First-principles data

compound, system, theory, remark, QTAIM charge of the reacting Ti atom at the transition state [e], QTAIM charge of the reacting N atom at the transition state [e], QTAIM charge of the reacting Mo atom at the transition state [e], QTAIM charge of the reacting Cl atom at the transition state [e]
bare TiN(100), "reaction [C6H6N]* + MoCl5 → Cl* + [C6H6N]MoCl4 at a full inhibitor layer of aniline (bound by aniline → C6H6N* + ½ H2; 4.5 per nm²), 1.78 nm² cell", r²SCAN+rVV10, other bonds change too, 1.93, -1.29, 1.76, -0.62